First-principles data

We ran PBEsol on r2SCAN+rVV10 geometries on an MFM capacitor of tetragonal (P4mm) PbZr0.5Ti0.5O3 (001) with its TiC(001) top and bottom electrodes shorted (16 cation planes thick, ending in (Zr,Ti)O2 below and PbO above, ordered alloy, rock-salt TiC strained to fit the film, abrupt single-domain model, polarized away from the top interface) (remark: the same calculation in HSE06 missed its lab check; the electrode is strained by up to 7.7%; carriers spilled into the film in r2SCAN+rVV10, so barriers and fields reflect a pinned band edge, not the interface) and found that its electron barrier (interface that the polarization points away from) is 1.32 eV, its electron barrier (interface that the polarization points toward) is -0.12 eV, its hole barrier (interface that the polarization points away from) is 1.10 eV and its hole barrier (interface that the polarization points toward) is 2.54 eV.
We ran spin-polarized r2SCAN+rVV10 on geometries relaxed without spin on a short-circuited TiN(111)/Hf0.5Zr0.5O2(001)/TiN(111) capacitor with a polar Pca2_1 film and Ti-terminated electrodes (8 cation planes thick, ordered alloy, rock-salt TiN strained to fit the film, abrupt single-domain model, polarization counted from cubic fluorite, with Ti in place of all the outermost cations at its top interface, polarized away from the top interface) (remark: the same calculation in HSE06 missed its lab check; the film became distorted at an interface) and found that its electron barrier (interface that the polarization points toward) is 0.42 eV.
We ran PBEsol on r2SCAN+rVV10 geometries on a wurtzite-phase Al0.75Y0.25N(0001) layer between two nickel (111) contacts held at the same potential (single-domain ordered-alloy slab with 8 cation planes, minority cations forming zigzag chains, fcc nickel strained to fit the slab, atomically abrupt interfaces) (remark: the same calculation in HSE06 missed its lab check) and found that its electron barrier (interface that the polarization points away from) is 1.12 eV, its electron barrier (interface that the polarization points toward) is 1.50 eV, its hole barrier (interface that the polarization points away from) is 1.60 eV and its hole barrier (interface that the polarization points toward) is 1.22 eV.
We ran PBEsol with a finer k-mesh on r2SCAN+rVV10 geometries on a short-circuited TaC(111)/Hf0.5Zr0.5O2(001)/TaC(111) capacitor with a polar Pca2_1 film and C-terminated electrodes (8 cation planes thick, ordered alloy, rock-salt TaC strained to fit the film, single domain, polarization counted from cubic fluorite) (remark: the same calculation in HSE06 missed its lab check; an electrode reconstructed; an interface reacted) and found that its electron barrier (interface that the polarization points toward) is 2.35 eV and its hole barrier (interface that the polarization points toward) is 1.74 eV.
We ran RPBE on r2SCAN+rVV10 geometries on a wurtzite-phase Ga0.67Sc0.33N(0001) layer between two iridium (111) contacts held at the same potential (single-domain ordered-alloy slab with 8 cation planes, minority cations forming zigzag chains, fcc iridium strained to fit the slab, atomically abrupt interfaces) (remark: the same calculation in HSE06 missed its lab check) and found that its electron barrier (interface that the polarization points away from) is 1.59 eV, its electron barrier (interface that the polarization points toward) is 2.06 eV, its hole barrier (interface that the polarization points away from) is 1.60 eV and its hole barrier (interface that the polarization points toward) is 1.13 eV.
When a wurtzite-phase GaN(0001) capacitor with IrO2-terminated SrIrO3(001) top and bottom electrodes shorted together (d = 8 cation planes, cubic perovskite SrIrO3 strained onto the film lattice, single-domain state) is calculated with HSE06 band edges on the r2SCAN+rVV10 line-up (remark: this method missed its lab check; an electrode reconstructed; an interface reacted; sensitive to spin; in GaN, electron barriers came out too high and hole barriers too low), the electron barrier (interface that the polarization points away from) is 1.65 eV, the electron barrier (interface that the polarization points toward) is 1.48 eV, the hole barrier (interface that the polarization points away from) is 1.61 eV and the hole barrier (interface that the polarization points toward) is 1.78 eV.
When a short-circuited RuO2(100)/Hf0.5Zr0.5O2(001)/RuO2(100) capacitor with a polar Pca2_1 film and O-terminated electrodes (10 cation planes thick, ordered alloy, rutile RuO2 strained to fit the film, abrupt single-domain model, polarization counted from cubic fluorite) is calculated with LDA on r2SCAN+rVV10 geometries (remark: the same calculation in HSE06 missed its lab check; sensitive to spin), the electron barrier (interface that the polarization points away from) is 3.05 eV, the electron barrier (interface that the polarization points toward) is 1.57 eV, the hole barrier (interface that the polarization points away from) is 0.91 eV and the hole barrier (interface that the polarization points toward) is 2.40 eV.
We ran PBEsol on r2SCAN+rVV10 geometries on a wurtzite-phase AlN(0001) layer between two platinum (111) contacts held at the same potential (8 cation planes thick, fcc Pt strained to fit the film, abrupt single-domain model, with 1/3 N added for each outermost cation at its top interface, polarized toward the top interface) (remark: the same calculation in HSE06 missed its lab check; an electrode reconstructed) and found that its electron barrier (interface that the polarization points away from) is 2.98 eV, its electron barrier (interface that the polarization points toward) is 2.56 eV, its hole barrier (interface that the polarization points away from) is 1.23 eV and its hole barrier (interface that the polarization points toward) is 1.65 eV.